{"formula": "orthorhombic CsClO2", "sg": "Cmcm", "xc": "DFT (r2SCAN)", "Pugh's ductility index (B/G)": 2.55, "speed of longitudinal sound waves [km/s]": 2.70, "speed of sound (transverse waves) [km/s]": 1.37, "Debye sound velocity vD [km/s]": 1.54, "Debye temperature [K]": 161, "κ_min [W/(m K)]": 0.37}
{"formula": "orthorhombic Sr3GaAlSn2", "sg": "Imm2", "xc": "DFT (r2SCAN)", "C_abs/V of a small sphere in water (400–700 nm) [μm²/μm³]": 12, "C_abs/V of a small sphere in water (700–1350 nm) [μm²/μm³]": 3.8}
{"formula": "triclinic Mn2NbV3O12", "sg": "P1", "xc": "r2SCAN+U", "hole effective mass at 17 degrees from the crystallographic a direction [m_0]": 1.7, "hole effective mass at 19° from the c* axis [m_0]": 11}
{"formula": "Ba3Pd2Sn7", "sg": "Cmmm", "xc": "DFT (r2SCAN)", "Ba 5d partial density of states at the Fermi level per eV per Ba atom": 0.48, "Pd 4d partial density of states at the Fermi level per eV per Pd atom": 0.27, "Sn 5s partial density of states at the Fermi level per eV per Sn atom": 0.067, "Sn 5p partial density of states at the Fermi level per eV per Sn atom": 0.55}